{"formula": "tetragonal Hf1 N5 Ti2 Zr2", "sg": "I4/mmm, No. 139", "case": "+2.4% (110) biaxial strain, out-of-plane dimension fixed", "xc": "DFT (PBE)", "mean distance to the nearest neighbour [Å]": 2.233, "shortest distance from Ti to its first shell of neighbours [Å]": 2.234, "longest distance from Ti to its first shell of neighbours [Å]": 2.289}